Calculated properties

## monoclinic Ga2O3, hydrogen interstitial, with the pure elements as reservoirs
r²SCAN with HSE06 band edges results
remark: a lower state may be missing; not checked against measurements
defect formation energy E^f for a mid-gap Fermi level: -0.83 eV
preferred defect charge q with the electron chemical potential at mid-gap: 1 e

## gaseous AlOF2⁻, singlet, anion of: difluorooxoaluminium
ωB97X-D3(BJ) results
zero point energy (ZPE): 0.207 eV

## hydroxylated α-cristobalite SiO2(101) with 4.9 single silanols per nm², reaction O-SiMe3* + SiH2(NEt2)2 → O-SiH2(NEt2)* + SiMe3(NEt2) (inhibitor's displacement; following O-H* + SiMe3(NMe2) → O-SiMe3* + HNMe2; the grafted Si is bonded to one O of the surface), 1.63 nm² cell
r²SCAN+rVV10 results
Si–O distance for the bond formed in the reaction, in the product: 1.63 Å

## the 180° domain wall on (010) in polar orthorhombic (Pca21) HfO2, with the tetragonal pattern reversed and the polar layers shifted by half a cell, strained across the polar axis by 0% along a and +3% along b
GGA-PBEsol results
remark: not checked against measurements; the cell's two walls differ
domain wall energy density: 358.1 mJ/m²
coherent domain-wall motion barrier per step, with O kept in its cation tetrahedron: 233.4 mJ/m²

## gas-phase dissociation Ir(Me-amd)(C2H4)⁺ → Ir(Me-amd)⁺ + C2H4, Me-amd: N,N'-dimethylacetamidinato
ωB97M-V//ωB97X-D3(BJ) results
remark: not checked against measurements
E_diss at 0 K: 2.37 eV

## F-covered AlN(0001) (3 F per 4 topmost Al), surface N atom (bonded to 4 Al; 2.5 Å below the surface's top heavy atom; one of 5 alike)
r²SCAN+rVV10 results
remark: the slab has an unscreened polarization field
shortest N–Al bond length: 1.82 Å
maximum N–Al bond length: 1.87 Å

## HCl-modified Si(100) (3.4 HCl nm⁻² added to the bare p(2×2) buckled-dimer surface), recoil ejection of Cl from the surface, kick along the outward normal to the Cl atom, which has 1 Cl-Si bond to the surface and is outermost, 1.18 nm² cell at 0 K
r²SCAN results
initial length of the Cl–Si bond to the surface: 2.07 Å
Bader partial charge on the recoil chlorine atom before it is kicked: -0.75 e

## amorphous Ta2O5 surface with an OH density of 4.7 nm⁻², reaction O-H* + AlEt3 → O-AlEt2* + C2H6 (first ligand exchange), 1.27 nm² cell
HSE06-D3(BJ)//r²SCAN+rVV10 results
remark: not checked against measurements; one patch of a glass that a learned potential made
reactant adsorption energy (negative if bound): -2.18 eV
energy of the separated products relative to the separated reactants: -3.39 eV
energy of reaction from isolated reactants to isolated products, at the best site identified: -3.67 eV
energy change from separated reactants to products still adsorbed on the surface: -2.79 eV

## the aqueous equilibrium [ReO3(OH)(H2O)] + Cl⁻ + H⁺ ⇌ [ReO3Cl(H2O)2]
ωB97M-V/C-PCM//B3LYP-D4 with no outer waters and a literature proton hydration energy results
remark: not checked against measurements, and ωB97M-V/SMD's mean absolute error on binding constants is 8.1 log units
logarithmic equilibrium constant log K at 25 °C: -3.4

## the reaction SiI3N(CH3)2* → SiI2N(CH3)2* + I* on Si-terminated Mo3Si(110)
rev-vdW-DF2 results
remark: DFT didn't follow the whole path
Si–I distance in the transition state, breaking bond: 2.64 Å
transition-state imaginary-mode wavenumber with immobile slab atoms, sign dropped: 29 cm-1
Bader charge on the adsorbate in the transition state (net): -0.08 e
zero-point energy correction to the forward activation energy: -0.02 eV

## bare Cu(111) surface, reaction Ru(EtCp)(NC4H4) → Ru(NC4H4)* + EtCp* (Ru(EtCp)(NC4H4) = (ethylcyclopentadienyl)(pyrrolyl)ruthenium), 0.88 nm² cell
optB88-vdW//r²SCAN+rVV10 results
remark: r2SCAN+rVV10 missed its lab check on barriers; crowded by its periodic images; the saddle may be that of another motion
energy of the transition state with respect to the separated reactants: 1.02 eV

## conversion of IrCl2* + H* into IrCl* + HCl* on the Si-terminated IrSi(011) slab (bulk cell with b < a < c)
rev-vdW-DF2 results
remark: this method puts whole depositions too far uphill
reaction energy at infinite separation of the adsorbed species: 0.85 eV